HfO₂ with molybdenum on 6.25% of its cation sites and charge-compensating vacancies on 3.12% of its cation sites, in the polar orthorhombic Pca2_1 phase, stress-free, one quasi-random Hf29Mo2O64 cell, uniform polarization reversal through the tetragonal structure by DFT (LDA) (remark: not checked against measurements; the tetragonal structure is distorted) -> energy barrier for polarization reversal 72.8 meV per formula unit, end-point energy difference of the switching path (final minus initial) at fixed dopant arrangement 4.3 meV per formula unit, c-axis spontaneous polarization, half the polarization change on switching 57.5 μC cm⁻²
dissociative electron ionisation of an isolated MnF₄ molecule into MnF₃⁺, atomic fluorine and 2 outgoing electrons by CCSD(T)//ωB97X-D3(BJ) (remark: not checked against measurements; some of this molecule's thresholds have a large triples correction) -> 0 K thermochemical threshold energy 14.18 eV
alpha-gallium oxide (R3̄c) by HSE06 (partly with r2SCAN force constants) + Boltzmann transport (3- and 4-phonon and isotope scattering) (remark: not checked against measurements) -> phonon thermal conductivity normal to the c-axis at room temperature 14.2 W/mK, κL ∥ c at room temperature 15.6 W/mK; vs experiment: Ga2O3 (β, C2/m): thermal conductivity = 21 W/(m K)
hydrogenated amorphous carbon (a-C:H, 36 at.% H, C₉₆H₅₄ cell), one NH3 molecule, at one cell's bottleneck, in a ring of 26 C atoms, centred 1.48 Å from the nearest atom of the undisturbed glass, closest contact N to H 1.78 Å by r2SCAN+rVV10 (remark: the glass is a bond-switching model; for the intact gas, which may also react with the glass) -> hop distance over the barrier 6.6 angstrom, max. net displacement of a matrix atom in the diffusion jump 0.2 angstrom, single-hop migration barrier from the shallower site (coarser settings) 2.32 eV, migration energy Em for that individual jump from its deeper side, computed with coarser settings 2.88 eV
(2,4-dimethylpentadienyl)(ethylcyclopentadienyl)ruthenium adsorbed on diamond(100)-(2×1), with one H on each dimer atom, coverage 0.99 per nm², intact by r2SCAN+rVV10 -> net charge of the adsorbed species by Bader partitioning -0.01 e, adsorption-induced change in vacuum level, ΔE_vac -0.39 eV
hydroxylated α-Al2O3(0001), with 15.3 bridging OH per nm², Si atom (in C2H6Si; bonded to 2 C, and to 2 O of the surface) of the adsorbed product of the step O-H* + O-SiMe2(NMe2)* → (O)2SiMe2* + HNMe2 (earlier: SiMe2(NMe2)2 binds at O-H and loses NMe2 as HNMe2), coverage 0.73 per nm² by PBEsol ΔSCF on r2SCAN+rVV10 geometries (remark: not checked against measurements; the product may have lower forms) -> Si 2p3/2 core-level shift relative to Si bonded to 2 N and 2 C in gas-phase SiMe2(NMe2)2 -0.80 eV
amorphous SiO₂ surface with 1.4 free OH/nm², etch step (*O)3Si(OH) + HF(g) + HF(g) → (*O)3SiF + HF(g) + H2O(g) (HF replacing OH, with a second HF as the proton's relay), at the Si that starts bonded to O at 1.62, O at 1.64, O at 1.64 and O at 1.66 Å, whose 1.62 Å bond breaks, 1.45 nm² cell by HSE06-D3(BJ)//r2SCAN+rVV10 (remark: not checked against measurements; one patch of a glass that a learned potential made; one site of one small amorphous model; other bonds change too; the surface is metastable, as it has a lower form) -> relative energy of the separated products (separated reactants = 0) -0.38 eV, ΔE (separated reactants → adsorbed products) -1.10 eV, E_des (both gaseous products together) 0.72 eV
bixbyite indium oxide, migration of the Ge interstitial, path: the lowest for long-range travel, charge +2 by DFT-HSE06 (remark: not checked against measurements) -> migration barrier 0.93 eV
antimonselite (antimony selenide), Na_{Sb}, on the 4c site with 6 Se neighbours at a mean 2.95 Å, with the pure elements as reservoirs by DFT-HSE06 (remark: not checked against measurements) -> formation energy ΔEf with the Fermi level at the center of the bandgap -1.30 eV, most stable charge state with the Fermi level at midgap -2 e, defect formation energy of the 0 charge state for EF at the valence band edge -0.74 eV, defect formation energy of the -2 charge state for EF at the valence band edge 0.16 eV
bare Ru(0001), (benzene)(1,3-cyclohexadiene)ruthenium adsorbed on a full inhibitor layer of butanethiol (bound by BuSH → C4H9S* + ½ H2; 5.7 per nm²), 1.57 nm² cell by transition-state theory on r2SCAN+rVV10 (remark: not checked against measurements; with estimated vibrations) -> log10 of the molecular desorption rate constant in s⁻¹ at 150 °C 12.6
zinc-blende Ge₀.₅Si₀.₅, Pt_{Ge} by r2SCAN with HSE06 band edges (remark: spin-orbit coupling matters here, and is left out; less sure for a partly filled d or f shell; a charge may not be stable) -> E(-/2-) - E_VBM 1.08 eV, E_CBM - E(-/2-) 0.02 eV
clean TiN(100), reaction Ru(chd)(CO)3 → C9H7O3Ru* + H* (by C-H scission, on the surface's metal atoms; Ru(chd)(CO)3 = tricarbonyl(1,3-cyclohexadiene)ruthenium) at a full inhibitor layer of butylphosphonic acid (bound by BuPO3H2 → PC4H10O3* + ½ H2; 5.6 per nm²), less one molecule per cell,, 1.78 nm² cell, gas at 10 Pa by transition-state theory on r2SCAN+rVV10 (remark: not checked against measurements; from a constrained structure, not a true saddle; with estimated vibrations) -> Arrhenius activation energy referenced to the adsorbed state at 250 °C 3.45 eV, log10 A (s⁻¹), reaction from the adsorbed state, 250 °C 12.3, log10 of the first-order rate constant for reaction of the adsorbed species, in s⁻¹, at 250 °C -20.9, log10 γ (γ = reaction probability per collision) at 250 °C -34.4
two-atom system of uncharged Co and Ge in free space, lowest electronic state found, relative to the separate atoms by scalar-relativistic r2SCAN (remark: not checked against measurements; r2SCAN's free Co atom has a configuration that isn't the lowest in CCSD(T)) -> interaction potential at an internuclear distance of 0.9 Å 157.6 eV, interaction potential at an internuclear distance of 1 Å 95.25 eV, interaction potential at an internuclear distance of 1.1 Å 57.32 eV, interaction potential at an internuclear distance of 1.2 Å 34.14 eV, interaction potential at an internuclear distance of 1.3 Å 20.17 eV, interaction potential at an internuclear distance of 1.4 Å 11.55 eV
one Ru atom adsorbed on 2% biaxially tensile-strained free-standing pristine monolayer 1H-WSe₂ by HSE06+rVV10 on r2SCAN+rVV10 geometries (remark: not checked against measurements; a trap on the path costs more to leave) -> activation energy for penetration of the sheet from the site where it lands 0.64 eV
CHCHC* on mixed Ru/Si-terminated RuSi(110) (CsCl structure) by r2SCAN+rVV10//rev-vdW-DF2 (remark: the same calculation in rev-vdW-DF2 missed its lab check) -> formation energy ΔEf with respect to gaseous CH₄ and H₂ 4.27 eV
Ta/1H-WS₂ free-standing monolayer with a four-S vacancy cluster made of two adjacent empty columns (one Ta atom) by RPBE on r2SCAN+rVV10 geometries (remark: the same calculation in r2SCAN+rVV10 missed its lab check) -> depth of the deepest binding site below the free-atom energy (positive if bound) 5.78 eV, ETS (through-sheet penetration, free atom = 0) -3.06 eV, most favourable site energy, adatom on the perfect sheet taken as zero -4.23 eV, energy change from an adatom on the pristine sheet to the transition state for crossing the sheet -1.52 eV